Computed values

Q: What does r²SCAN, against HSE06's band edges give for a P$_\text{S}$ center in orthorhombic RbZn$_3$GaS$_5$ in P222$_1$?
A: The energy separation between the deepest defect level and the nearest band edge is 0.67 eV, the acceptor ionization energy ΔE$_A$ from the valence band edge is 0.67 eV and the classical capture barrier height in the configuration coordinate diagram is 0.76 eV.

Task: estimate the r²SCAN+rVV10 result for triclinic TcAs$_{23}$Te$_{24}$Se$_{24}$ in P1.
Answer: net magnetization 0.00 μ_B/atom

Q: What does r2SCAN give for CdZnSeS in Pca21?
A: The density is 5.00 g/cc, the energy relative to the most stable decomposition products is 36 meV/atom and the cohesive energy is 2.84 eV atom⁻¹.

Q: What does r2SCAN give for trigonal Ti$_3$Ir$_2$Au$_2$C$_2$ in P$\bar{3}$m1?
A: The net magnetization is 0.00 μ_B/atom.